Computed values

According to RPBE, a (110) slab of Heusler FeCo2Si (remark: on (110), next to Co and Fe) has a final-state energy EFS for H2 dissociation (adjacent fragments, RPBE) of -1.19 eV.